Q: What does rev-vdW-DF2 give for one phosphorus atom incorporated on the silicon sublattice of NiSi at 4.9 Å below the Ni/Si-terminated (111) face (axes b < a < c)?
A: The P z-coordinate relative to the top atoms of the clean slab (positive towards vacuum) is -4.96 angstrom, the off-centre displacement of the phosphorus atom is 0.04 angstrom, the distance from the phosphorus atom to its nearest nickel neighbor is 2.22 angstrom, the distance from the phosphorus atom to its nearest silicon neighbor is 2.71 angstrom, the Bader net atomic charge Q(P) is -0.23 e and the largest host-lattice atomic displacement u_max is 0.08 angstrom.

Task: estimate the CCSD(T)//ωB97X-D3(BJ) result for the process CF2BrCF2Br(g) + e⁻ → CF2BrCF2(g) + Br⁺(g) + 2e⁻ (parent molecule: 1,2-dibromotetrafluoroethane).
Answer: thermodynamic energy threshold E_thr at 0 K 14.53 eV